First-principles data

formula & space group & case & theory & remark & result \\
\hline
N2 Ta1 V1 & P$\bar{6}$ & under uniaxial strain of +1.5% in the [1$\bar{1}$00] direction & WC & - & density of states N(E) averaged over approximately E$_F$ ± 0.4 eV 0.328 states/eV per atom \\
zirconium diphosphide & Pnma & - & DFT (PBEsol) & doubtful: the average over energy may be far from the value at the Fermi level itself, and can even change the other way & density of states N(E) averaged over approximately E$_F$ ± 0.4 eV 0.185 states/eV per atom \\
Ge1 Sn1 & R$\bar{3}$m & +1.5% isotropic strain within the (0001) plane & DFT (PBEsol) & - & unit-cell parameter a 4.388 Å; unit-cell parameter c 21.00 Å; ρ 5.443 g/cm³; avg. NN distance r$_{NN}$ 2.569 Å; minimum first-shell distance around Ge 2.465 Å; maximum first-shell bond length around germanium 2.673 Å \\
4H-silicon carbide & - & +0.5% isotropic strain within the (10$\bar{1}$0) plane & PBE+D3(BJ) & - & E$_{strain}$ 0.897 meV/atom; average in-plane stress (tensile positive) 2.717 GPa \\
Fe1 Ni4 Pt1 & P3m1 & +1% isotropic strain within the (0001) plane & DFT (PBEsol) & - & magnetic moment per atom 0.9 μ_B/atom \\
Cu3Au-type LiAu$_3$ & - & - & DFT (PBE) & - & density of states N(E) averaged over approximately E$_F$ ± 0.2 eV 0.331 states/eV per atom; average v$_F$ 7.493 10⁵ m/s \\
As2 K4 Zn1 & R$\bar{3}$m & - & DFT (PBEsol) & - & theoretical minimum direct band gap 0.822 eV \\
C2 W1 Zr1 & P3m1 & - & MACE-MPA-0 (machine-learned potential) & without LO-TO splitting & highest phonon wavenumber at q = 0 (without LO–TO splitting) 673 cm-1 \\
N2 Ta1 Zr1 & P3m1 & 3 GPa & DFT (PBE) & - & density of states N(E) averaged over approximately E$_F$ ± 0.2 eV 0.715 states/eV per atom; average v$_F$ 2.899 10⁵ m/s \\
As1 P2 & C2/m & - & PBE+D3 & doubtful: it includes the strain energy of another functional's geometry & total-energy difference E − E_P21/m -51.37 meV/atom \\
Mg5 S3 Se2 & I$\bar{4}$m2 & - & r2SCAN meta-GGA & doubtful & harmonic mean of the directional hole effective masses 1.195 m₀ \\
In2Ga2PBi3 & Pmm2 & - & DFT (PBEsol) & - & theoretical band-gap energy 0.0 eV \\
C1 N3 Ta2 Zr2 & P4/mmm & 8 GPa & r2SCAN meta-GGA & - & V/N 11 A^3/atom \\
Mo3 Nb1 W2 & C2/m & +1.6% isotropic strain within the (001) plane & DFT (PBEsol) & - & density of states N(E) averaged over approximately E$_F$ ± 0.2 eV 0.488 states/eV per atom \\
Ca2SnZrO6 & Fm-3m & at 20 GPa & PET-MAD-S 1.6+D3(BJ) (machine-learned potential) & - & V/N 12 A^3/atom \\
Ga1 I1 Mn1 S2 & P2/m & using the MnGaSe$_2$I cell parameters & DFT (PBEsol) & - & magnetic moment per atom 0.0 μ_B/atom \\